Calculated properties

compound; symmetry; theory; formation energy from the elements [eV atom⁻¹]
La4MgZnSi4; P4/m; r2SCAN+rVV10; -0.7
NaCuNb2S4; R3m; r²SCAN; -1.1
AgCoS2; R-3m; GGA-PBEsol; -0.4
CuCrP2Se6; C2; r2SCAN+rVV10; -0.3
RbScCr2O8; C2/m; r²SCAN; -2.4
CsNbI3; P63/mmc; r2SCAN+rVV10; -1.0
YbBeSi; P63/mmc; GGA-PBE; -0.4
LiTl2LuF6; Fm-3m; HSE; -3.0